First-principles data

Q: What does PET-OMat-S (machine-learned potential) give for TaNb2Pt3Al6 (space group Cmmm)?
A: The elastic Debye temperature θD is 323.4 K.

Task: estimate the PBEsol result for NbRhPtPd (space group #119).
Answer: elastic Debye temperature θD 390.7 K

Task: estimate the r2SCAN result for LaInO3 (space group #11).
Answer: elastic Debye temperature θD 345.5 K

Task: estimate the r2SCAN result for MgBeSe2 (space group I-42d).
Answer: elastic Debye temperature θD 341.5 K

Q: What does PBEsol give for MgCd2InPd6Si2 (space group #160)?
A: The elastic Debye temperature θD is 300.4 K.

Q: What does PBEsol give for AgAlSTe (space group Cc)?
A: The elastic Debye temperature θD is 226.6 K.

Task: estimate the r2SCAN result for Ca4PtPd (space group #12).
Answer: elastic Debye temperature θD 145.4 K

Task: estimate the PBEsol result for SrMgCu2 (space group #166).
Answer: elastic Debye temperature θD 243.7 K

Task: estimate the PBEsol result for YSc2Ga2N5 (space group #166).
Answer: elastic Debye temperature θD 581.6 K

Task: estimate the PET-OMat-S (machine-learned potential) result for Ca8Zn3Ag (space group #89).
Answer: elastic Debye temperature θD 211.6 K

Q: What does r2SCAN give for VS (space group P-6m2)?
A: The elastic Debye temperature θD is 691.8 K.

Q: What does PBEsol give for ordered GaP0.25As0.25Sb0.5 (space group #160)?
A: The elastic Debye temperature θD is 296.7 K.

Task: estimate the PBEsol result for Ti2PdN (space group #160).
Answer: elastic Debye temperature θD 458.8 K

Q: What does PBEsol give for In3Se2S2 (space group #12)?
A: The elastic Debye temperature θD is 256.6 K.

Task: estimate the PBEsol result for MgScTi (space group I4mm).
Answer: elastic Debye temperature θD 421.8 K

Task: estimate the PBEsol result for GaSiIO6 (space group P312).
Answer: elastic Debye temperature θD 604.1 K